Calculated properties

When tetragonal Au3Zn (space group P4/mmm) is calculated with DFT (r2SCAN), the room-temperature resistivity is 7 μΩ·cm.

When tetragonal LaRh2B2O (space group I4/mmm) (sheared by +4.5% between the [110] and [001] axes) is calculated with PET-MAD-S 1.6 (machine-learned potential), the strain energy per atom is 6.560 meV/atom and the stress in shear is 3.740 GPa.

We ran hybrid DFT (HSE06) on hexagonal Mo2P3 (space group P-6m2) ((0001) biaxial strain, ε = +1.5%) and found that its near-Fermi-level density of states (DOS, window half-width ≈ 0.2 eV) is 0.142 states/eV per atom, its strain energy per atom is 6.648 meV/atom and its average in-plane stress (tensile positive) is 4.546 GPa.

We ran PET-MAD-S 1.6 (machine-learned potential) on cubic Ba2LuPO6 (space group Fm-3m) ((001) biaxial strain, ε = +0.8%) and found that its lowest zone-center optical phonon frequency (negative if imaginary) is 142.2 cm^-1.

We ran HSE06+BSE on monoclinic Lu4O4H3F (space group Pm) and found that its refractive index at 589 nm including excitonic effects is 2.188.

We ran DFT-LDA on tetragonal Al4NPAs2 (space group P-42m) (remark: without LO-TO splitting) and found that its highest optical phonon frequency at Γ is 510 cm^-1.

When CaAl3Ge (space group Cm) is calculated with DFT (PBEsol), the density ρ is 3.191 g/cm3, the average nearest-neighbor distance is 2.683 Å, the length of lattice vector a is 6.027 Å, the b lattice parameter is 5.964 Å, the length of lattice vector c is 6.236 Å and the cell angle beta (conventional cell) is 116.0 °.

When AuPS2 (space group Pm) (-1% biaxial strain in the (100) plane) is calculated with PET-MAD-S 1.6+D3(BJ) (machine-learned potential), the lowest zone-center optical phonon frequency (negative if imaginary) is 95.22 cm^-1.

We ran GW (G₀W₀@r2SCAN) on Cu2AlBSe4 (space group I-4) (+3% uniaxial strain along [001], other dimensions held) and found that its calculated E_g^dir is 2.067 eV.

We ran DD-PBE0 on orthorhombic Rb5H4Cl (space group Immm) and found that its calculated band-gap energy is 5.9 eV.

When Al6CuNi5 (space group Immm) is calculated with DFT (PBEsol), the V/N is 14 A^3/atom.

We ran DFT (PBEsol) on monoclinic Rb2TlInO4 (space group P2/m) ((010) biaxial strain, ε = +1%) and found that its calculated E_g^dir is 1.391 eV.

We ran DFT (PBEsol) on hexagonal NiIr5 (space group P-6m2) and found that its room-temperature resistivity is 12 μΩ·cm.

When VZnSe2 (space group P-4m2) is calculated with vdW-DF-C09 (remark: doubtful: it includes the strain energy of another functional's geometry), the ΔE_f is -0.3 eV atom⁻¹.

We ran rigid-ion Morse (force field) on tetragonal Sr2SiO4 (space group I4/mmm) and found that its V/N is 12 A^3/atom.

We ran PET-OMat-S+D3(BJ) (machine-learned potential) on InGa3Te2S2 (space group P3m1) and found that its G_H is 6.34 GPa, its Young's modulus E in the Hill approximation is 17.58 GPa, its C11 is 57.77 GPa, its C12 is 24.53 GPa, its C13 is 12.44 GPa and its C33 is 33.01 GPa.